Calculated properties

Mg atom inserted into amorphous Ta50N32O18, initial guess: largest voids, structure relaxed, mean across sites by PBEsol on r²SCAN geometries (remark: the same calculation in r2SCAN missed its lab check; a learned potential made the glass; some hops don't start from their lowest state; a lower path may be missing; the glass settled further at some sites; single hops understate the barrier to diffusion) → barrier of the easiest single hop 1.35 eV, solution energy at the easiest hop's saddle (against bulk Mg) 0.05 eV
an extra Zr atom in amorphous Ta36Si14N50, relaxed from the largest voids, mean over sites by RPBE on r²SCAN geometries (remark: the same calculation in r2SCAN missed its lab check; a learned potential made the glass; the glass settled further at some sites; single hops understate the barrier to diffusion) → barrier of the easiest single hop 1.78 eV, solution energy at the easiest hop's saddle (against bulk Zr) 0.22 eV
Ir atom inserted into amorphous Ni55W45, initial guess: largest voids, structure relaxed, mean across sites by PBEsol on r²SCAN geometries (remark: the same calculation in r2SCAN missed its lab check; a learned potential made the glass; single hops understate the barrier to diffusion) → barrier of the easiest single hop 2.29 eV
Au atom inserted into amorphous Ta50Si20N30, initial guess: largest voids, structure relaxed, mean across sites by RPBE on r²SCAN geometries (remark: the same calculation in r2SCAN missed its lab check; a learned potential made the glass; the glass settled further at some sites; other atoms move most in some hops; single hops understate the barrier to diffusion) → barrier of the easiest single hop 1.78 eV, solution energy at the easiest hop's saddle (against bulk Au) 2.41 eV
Y atom inserted into amorphous Ti42C17N41, initial guess: largest voids, structure relaxed, mean across sites by r²SCAN (remark: this method missed its lab check; a learned potential made the glass; other atoms move most in some hops; single hops understate the barrier to diffusion) → barrier of the easiest single hop 1.97 eV, solution energy at the easiest hop's saddle (against bulk Y) -0.94 eV
Si atom inserted into amorphous TaC, initial guess: largest voids, structure relaxed, mean across sites by RPBE on r²SCAN geometries (remark: the same calculation in r2SCAN missed its lab check; a learned potential made the glass; the glass settled further at some sites; single hops understate the barrier to diffusion) → barrier of the easiest single hop 1.37 eV, solution energy at the easiest hop's saddle (against bulk Si) 1.55 eV
Mg atom inserted into amorphous TaC, initial guess: largest voids, structure relaxed, mean across sites by r²SCAN (remark: this method missed its lab check; a learned potential made the glass; the glass settled further at some sites; other atoms move most in some hops; single hops understate the barrier to diffusion) → barrier of the easiest single hop 1.93 eV, solution energy at the easiest hop's saddle (against bulk Mg) 1.29 eV
Zn atom inserted into amorphous W2N, initial guess: largest voids, structure relaxed, mean across sites by r²SCAN (remark: this method missed its lab check; a learned potential made the glass; single hops understate the barrier to diffusion) → barrier of the easiest single hop 1.41 eV, solution energy at the easiest hop's saddle (against bulk Zn) 1.88 eV
Hf atom inserted into amorphous Ru50Ta50, initial guess: largest voids, structure relaxed, mean across sites by r²SCAN (remark: this method missed its lab check; a learned potential made the glass; some hops end in hardly any well; single hops understate the barrier to diffusion) → barrier of the easiest single hop 1.83 eV
Au atom inserted into amorphous Ta75Si25, initial guess: largest voids, structure relaxed, mean across sites by r²SCAN (remark: this method missed its lab check; a learned potential made the glass; single hops understate the barrier to diffusion) → barrier of the easiest single hop 0.81 eV, solution energy at the easiest hop's saddle (against bulk Au) 2.35 eV
W atom inserted into amorphous Ti35Al15N50, initial guess: largest voids, structure relaxed, mean across sites by RPBE on r²SCAN geometries (remark: the same calculation in r2SCAN missed its lab check; a learned potential made the glass; other atoms move most in some hops; single hops understate the barrier to diffusion) → barrier of the easiest single hop 1.93 eV, solution energy at the easiest hop's saddle (against bulk W) 3.88 eV
Ag atom inserted into amorphous Cu50Zr50, initial guess: largest voids, structure relaxed, mean across sites by r²SCAN (remark: this method missed its lab check; a learned potential made the glass; other atoms move most in some hops; single hops understate the barrier to diffusion) → barrier of the easiest single hop 1.02 eV
an extra Cu atom in amorphous WSi2, relaxed from the largest voids, mean over sites by RPBE on r²SCAN geometries (remark: the same calculation in r2SCAN missed its lab check; a learned potential made the glass; other atoms move most in some hops; some hops don't start from their lowest state; single hops understate the barrier to diffusion) → barrier of the easiest single hop 0.66 eV, solution energy at the easiest hop's saddle (against bulk Cu) 0.70 eV
an extra Sn atom in amorphous TiSi, relaxed from the largest voids, mean over sites by RPBE on r²SCAN geometries (remark: the same calculation in r2SCAN missed its lab check; a learned potential made the glass; other atoms move most in some hops; single hops understate the barrier to diffusion) → barrier of the easiest single hop 1.57 eV, solution energy at the easiest hop's saddle (against bulk Sn) 2.88 eV
Ge atom inserted into amorphous WN, initial guess: largest voids, structure relaxed, mean across sites by PBEsol on r²SCAN geometries (remark: the same calculation in r2SCAN missed its lab check; a learned potential made the glass; some hops end in hardly any well; single hops understate the barrier to diffusion) → barrier of the easiest single hop 1.59 eV, solution energy at the easiest hop's saddle (against bulk Ge) 2.44 eV
Mo atom inserted into amorphous Zr41Si11N48, initial guess: largest voids, structure relaxed, mean across sites by RPBE on r²SCAN geometries (remark: the same calculation in r2SCAN missed its lab check; a learned potential made the glass; the electronic state varies in some hops; the glass settled further at some sites; single hops understate the barrier to diffusion) → barrier of the easiest single hop 1.46 eV, solution energy at the easiest hop's saddle (against bulk Mo) 2.73 eV
added V atom in a-WN, initial guess: largest voids, structure relaxed, mean across sites by r²SCAN (remark: this method missed its lab check; a learned potential made the glass; single hops understate the barrier to diffusion) → barrier of the easiest single hop 1.40 eV, solution energy at the easiest hop's saddle (against bulk V) 0.28 eV
Y atom inserted into amorphous WN, initial guess: largest voids, structure relaxed, mean across sites by RPBE on r²SCAN geometries (remark: the same calculation in r2SCAN missed its lab check; a learned potential made the glass; other atoms move most in some hops; some hops don't start from their lowest state; the glass settled further at some sites; single hops understate the barrier to diffusion) → barrier of the easiest single hop 1.71 eV, solution energy at the easiest hop's saddle (against bulk Y) -0.55 eV